Simulation summary

At the HSE06-D3(BJ)//r2SCAN+rVV10 level, the reaction B-O-H* + ZnEt2 → B-O-ZnEt* + C2H6 (next cycle's ligand exchange; following O-H* + BCl3 → O-BCl2* + HCl and then O-BCl2* + H2O → O-BCl(OH)* + HCl and then O-BCl(OH)* + H2O → O-B(OH)2* + HCl; the grafted B is bonded to one O of the surface) on α-cristobalite SiO2(101) slab with 4.9 single Si–OH groups per square nanometer of surface (1.63 nm² cell) shows a theoretical thin-slab band gap including surface states before the reaction of 7.70 eV, a highest occupied level of the slab relative to the vacuum level before the reaction of -8.98 eV, an E_LUMO of the slab vs. vacuum (before the step) of -1.28 eV, a theoretical thin-slab band gap including surface states at the transition state of 5.37 eV, a theoretical E_gap (thin slab, incl. surface states, after reaction, any gas product removed) of 5.79 eV and a slab HOMO energy vs. vacuum after reaction (any gas-phase product removed) of -7.15 eV.